{"compound": "3-layer stack of MoSi2N4 in AbBcBbA CaAbAaC AbBcBbA stacking", "system": "stacking sequence read from the bottom up, capital letters denote anions", "method": "optB86b-vdW", "remark": "not checked against measurements; this method probably binds layers somewhat too strongly", "interlayer adhesion energy per interface [meV Å⁻²]": 26.86}
{"compound": "5L MoS₂ with layer sequence AbA–BcB–CaC–BcB–CaC (bottom to top)", "system": "stacking sequence read from the bottom up, capital letters denote anions", "method": "rev-vdW-DF2", "remark": "not checked against measurements; this method probably binds layers somewhat too strongly", "interlayer adhesion energy per interface [meV Å⁻²]": 22.66}
{"compound": "bilayer of GaSe-type Ga2SeTe (Se-Ga-Ga-Te from the bottom) on SnSe2 sliding from AbC AccA to AbC BaaB stacking", "system": "stacking order: bottom → top, anions: uppercase, in-plane lattices: strained to match", "method": "LDA", "remark": "not checked against measurements; rough, as the gap is nearly or fully closed; the LDA lacks long-range dispersion", "interlayer binding energy (in AbC BaaB stacking) [meV/Å²]": 10.81}
{"compound": "S/S-interfaced GaSe-type In₂SSe bilayer, atomic planes Se-In-In-S-S-In-In-Se from the bottom, sliding AbbA BccB to AbbA CaaC", "system": "stacking sequence read from the bottom up, capital letters denote anions", "method": "LDA", "remark": "not checked against measurements; the LDA lacks long-range dispersion", "interlayer binding energy [meV Å⁻²]": 10.08}
{"compound": "antiparallel bilayer of GaSe-type AlTe sliding from AbbA BaaB to AbbA CbbC stacking", "system": "stacking sequence read from the bottom up, capital letters denote anions", "method": "optB86b-vdW", "remark": "not checked against measurements; sensitive to the choice of valence shells", "interlayer binding energy (in AbbA CbbC stacking) [meV/Å²]": 18.03, "energy barrier for interlayer sliding away from AbbA CbbC stacking [meV per unit cell]": 18.19, "sliding barrier per area (out of AbbA CbbC stacking) [meV/Å²]": 1.262, "E_barrier for interlayer sliding out of AbbA BaaB stacking [meV per unit cell]": 17.73, "peak interlayer shear stress (out of AbbA CbbC stacking) [MPa]": 278}
{"compound": "WSe₂, 5 layers, AbA/BaB/CbC/BaB/AbA stacking", "system": "stacking sequence read from the bottom up, capital letters denote anions", "method": "rev-vdW-DF2", "remark": "not checked against measurements; sensitive to the choice of valence shells", "interlayer adhesion energy per interface [meV Å⁻²]": 22.79}
{"compound": "heterobilayer of monolayer H-MoTe₂ over a polar monolayer of CuInP₂S₆", "system": "√3×√3 on 1×1 cells, rotated by 30°, the polar layer strained to fit, the polar layer's dipole towards H-MoTe2, which lies on its side with the Cu", "method": "rev-vdW-DF2", "remark": "not checked against measurements; sensitive to the choice of valence shells", "interlayer binding energy [meV Å⁻²]": 21.36, "interlayer spacing d (between the facing atomic planes) [Å]": 3.290}
{"compound": "3-layer stack of α-In2Se3 (fourfold side down) in AbBcA BcCaB CaAbC stacking", "system": "stacking sequence read from the bottom up, capital letters denote anions", "method": "optB86b-vdW", "remark": "not checked against measurements; rough, as the gap is nearly or fully closed; sensitive to the choice of valence shells", "interlayer adhesion energy per interface [meV Å⁻²]": 21.03}
{"compound": "stack of MoS2, WS2 and WS2 (bottom to top) in AbA BcB CaC stacking", "system": "stacking order: bottom → top, anions: uppercase, in-plane lattices: strained to match", "method": "rev-vdW-DF2", "remark": "not checked against measurements; this method probably binds layers somewhat too strongly", "interlayer adhesion energy per interface [meV Å⁻²]": 22.42}
{"compound": "bilayer of boron phosphide on MoSSe (S-Mo-Se from the bottom) sliding from AbA Ba to AbA Cb stacking", "system": "stacking order: bottom → top, anions: uppercase, in-plane lattices: strained to match", "method": "rev-vdW-DF2", "remark": "not checked against measurements; sensitive to the choice of valence shells", "interlayer binding energy (in AbA Cb stacking) [meV/Å²]": 22.43, "sliding barrier (out of AbA Cb stacking) [meV per unit cell]": 24.54, "sliding barrier per area (out of AbA Cb stacking) [meV/Å²]": 2.736, "sliding barrier (out of AbA Ba stacking) [meV per unit cell]": 0.62, "peak interlayer shear stress (out of AbA Cb stacking) [MPa]": 518}
{"compound": "antiparallel bilayer of CdI₂-type PbBr₂ sliding from AbC AcB to AbC BaC stacking", "system": "stacking sequence read from the bottom up, capital letters denote anions", "method": "rev-vdW-DF2", "remark": "not checked against measurements; sensitive to the choice of valence shells", "interlayer binding energy [meV Å⁻²]": 10.82, "sliding energy barrier [meV per unit cell]": 20.31, "area-normalised energy barrier to interlayer sliding [meV Å⁻²]": 1.225, "maximum interfacial shear stress between the sliding layers [MPa]": 250}
{"compound": "heterobilayer of monolayer H-MoTe₂ over a polar monolayer of CuBiP₂S₆", "system": "√3×√3 on 1×1 cells, rotated by 30°, the polar layer strained to fit, the polar layer's dipole away from H-MoTe2, which lies on its side without the Cu", "method": "r2SCAN+rVV10", "remark": "not checked against measurements", "interlayer binding energy [meV Å⁻²]": 18.27, "interlayer spacing d (between the facing atomic planes) [Å]": 3.400, "out-of-plane electrostatic potential difference Δφ, vacuum above minus below [V]": -0.278, "electron transfer from the polar layer to H-MoTe2 [×10¹² cm⁻²]": -0.67}
{"compound": "bilayer of HfSSe (S-Hf-Se from the bottom) on GaSe sliding from AbbA BaC to AbbA CbA stacking", "system": "stacking order: bottom → top, anions: uppercase, in-plane lattices: strained to match", "method": "r2SCAN+rVV10", "remark": "not checked against measurements", "interlayer binding energy (in AbbA CbA stacking) [meV/Å²]": 15.98, "sliding barrier out of AbbA CbA stacking [meV per unit cell]": 18.21, "sliding barrier per area (out of AbbA CbA stacking) [meV/Å²]": 1.520, "barrier for layer sliding away from the AbbA BaC registry [meV per unit cell]": 9.05}
{"compound": "bilayer of GaSe-type In2SeTe (Se-In-In-Te from the bottom) on GaSe-type In2SeTe (Te-In-In-Se from the bottom) sliding from AbbA BaaB to AbbA CbbC stacking", "system": "stacking sequence read from the bottom up, capital letters denote anions", "method": "rev-vdW-DF2", "remark": "not checked against measurements; sensitive to the choice of valence shells", "interlayer binding energy (in AbbA CbbC stacking) [meV/Å²]": 16.60, "energy barrier for interlayer sliding away from AbbA CbbC stacking [meV per unit cell]": 36.38, "sliding barrier per area (out of AbbA CbbC stacking) [meV/Å²]": 2.401, "E_barrier for interlayer sliding out of AbbA BaaB stacking [meV per unit cell]": 17.25, "peak interlayer shear stress (out of AbbA CbbC stacking) [MPa]": 485}
{"compound": "ZrSSe over SnSe₂ (Se, Zr and S planes from the bottom up) under AbC AbC-to-AbC BcA sliding", "system": "stacking order: bottom → top, anions: uppercase, in-plane lattices: strained to match", "method": "rev-vdW-DF2", "remark": "not checked against measurements; sensitive to the choice of valence shells", "E_b (AbC AbC) [meV Å⁻²]": 19.41, "interlayer slip barrier from AbC AbC stacking [meV per unit cell]": 27.63, "E_b per area for sliding from AbC AbC stacking order [meV Å⁻²]": 2.243, "ΔE_slide out of AbC BcA stacking [meV per unit cell]": 6.89, "interlayer shear strength τ_s out of AbC AbC stacking [MPa]": 429}
{"compound": "SnSe₂ monolayer on a polar CuInP₂Se₆ monolayer", "system": "√3×√3 supercell stacked on 1×1 with a 30° rotation, lattice mismatch taken up by the polar layer, whose dipole points away from the SnSe₂ on its side without Cu", "method": "rev-vdW-DF2", "remark": "not checked against measurements; sensitive to the choice of valence shells", "interlayer binding energy [meV Å⁻²]": 17.66, "interlayer spacing d (between the facing atomic planes) [Å]": 3.010}
{"compound": "ZrS₂ monolayer on a polar CuBiP₂S₆ monolayer", "system": "√3×√3 supercell stacked on 1×1 with a 30° rotation, lattice mismatch taken up by the polar layer, whose dipole points away from the ZrS₂ on its side without Cu", "method": "r2SCAN+rVV10", "remark": "not checked against measurements", "interlayer binding energy [meV Å⁻²]": 15.52, "interlayer spacing d (between the facing atomic planes) [Å]": 3.080, "out-of-plane electrostatic potential difference Δφ, vacuum above minus below [V]": -0.341, "transferred electron density Δn from the polar layer to ZrS₂ [×10¹² cm⁻²]": 1.69}
{"compound": "a bilayer of GaSe-type Ga2SSe (Se-Ga-Ga-S from the bottom) on GaSe sliding from AbbA BaaB to AbbA CbbC stacking", "system": "sites lettered from the bottom, anions in capitals, strained to a common lattice", "method": "r2SCAN+rVV10", "remark": "not checked against measurements", "interlayer binding energy (in AbbA BaaB stacking) [meV/Å²]": 15.04, "E_barrier for interlayer sliding out of AbbA BaaB stacking [meV per unit cell]": 14.42, "sliding barrier per area (out of AbbA BaaB stacking) [meV/Å²]": 1.212, "energy barrier for interlayer sliding away from AbbA CbbC stacking [meV per unit cell]": 10.74}
{"compound": "4-layer GaSe slab stacked AbbA BaaB AbbA BaaB from bottom to top", "system": "stacking sequence read from the bottom up, capital letters denote anions", "method": "rev-vdW-DF2", "remark": "not checked against measurements; sensitive to the choice of valence shells", "interlayer adhesion energy per interface [meV Å⁻²]": 15.48}
{"compound": "5-layer WS₂ multilayer with the stacking sequence AbA CaC AbA BaB AbA", "system": "stacking sequence read from the bottom up, capital letters denote anions", "method": "rev-vdW-DF2", "remark": "not checked against measurements; this method probably binds layers somewhat too strongly", "interlayer adhesion energy per interface [meV Å⁻²]": 22.71}
{"compound": "1L-SnS₂ on polar 1L-Ga₂S₃ (α-In₂Se₃ type)", "system": "1×1-on-1×1 interface, polar layer strained to the common lattice, its dipole oriented away from the SnS₂ adjoining its hexacoordinate side", "method": "rev-vdW-DF2", "remark": "not checked against measurements; this method probably binds layers somewhat too strongly", "interlayer binding energy [meV Å⁻²]": 17.27}
{"compound": "bilayer of GaSe-type Ga2SeTe (Se-Ga-Ga-Te from the bottom) sliding from AbbA BaaB to AbbA CbbC stacking", "system": "stacking sequence read from the bottom up, capital letters denote anions", "method": "rev-vdW-DF2", "remark": "not checked against measurements; sensitive to the choice of valence shells", "interlayer binding energy (in AbbA CbbC stacking) [meV/Å²]": 15.95, "energy barrier for interlayer sliding away from AbbA CbbC stacking [meV per unit cell]": 19.78, "sliding barrier per area (out of AbbA CbbC stacking) [meV/Å²]": 1.467, "E_barrier for interlayer sliding out of AbbA BaaB stacking [meV per unit cell]": 14.11, "peak interlayer shear stress (out of AbbA CbbC stacking) [MPa]": 325}
{"compound": "a bilayer of ZrSSe (S-Zr-Se from the bottom) on HfSe2 sliding from AbC AcB to AbC BaC stacking", "system": "sites lettered from the bottom, anions in capitals, strained to a common lattice", "method": "LDA", "remark": "not checked against measurements; rough, as the gap is nearly or fully closed; the LDA lacks long-range dispersion", "binding energy between the layers in the AbC BaC stacking [meV Å⁻²]": 11.30}
{"compound": "a 4-layer stack of GaS in AbbA BaaB AccA CaaC stacking", "system": "sites lettered from the bottom, anions in capitals", "method": "rev-vdW-DF2", "remark": "not checked against measurements; this method probably binds layers somewhat too strongly", "interlayer adhesion energy per interface [meV Å⁻²]": 15.82}
{"compound": "bilayer of α-In2Se3-type Al2Te3 (fourfold side down) sliding from AbBcA BcCaB to AbBcA CaAbC stacking", "system": "stacking sequence read from the bottom up, capital letters denote anions", "method": "optB86b-vdW", "remark": "not checked against measurements; rough, as the gap is nearly or fully closed; sensitive to the choice of valence shells", "interlayer binding energy (in AbBcA BcCaB stacking) [meV/Å²]": 19.89, "peak interlayer shear stress (out of AbBcA BcCaB stacking) [MPa]": 351}
{"compound": "a 5-layer stack of H-MoTe2 in AbA BcB CaC AbA CaC stacking", "system": "sites lettered from the bottom, anions in capitals", "method": "optB86b-vdW", "remark": "not checked against measurements; sensitive to the choice of valence shells", "interlayer adhesion energy per interface [meV Å⁻²]": 24.94}
{"compound": "bilayer of GaSe-type Ga2SSe (Se-Ga-Ga-S from the bottom) on GaSe-type Ga2SSe (S-Ga-Ga-Se from the bottom) sliding from AbbA BaaB to AbbA CbbC stacking", "system": "stacking sequence read from the bottom up, capital letters denote anions", "method": "optB86b-vdW", "remark": "not checked against measurements; sensitive to the choice of valence shells", "interlayer binding energy (in AbbA BaaB stacking) [meV/Å²]": 19.02, "E_barrier for interlayer sliding out of AbbA BaaB stacking [meV per unit cell]": 13.76, "sliding barrier per area (out of AbbA BaaB stacking) [meV/Å²]": 1.171, "energy barrier for interlayer sliding away from AbbA CbbC stacking [meV per unit cell]": 11.47, "peak interlayer shear stress (out of AbbA BaaB stacking) [MPa]": 263}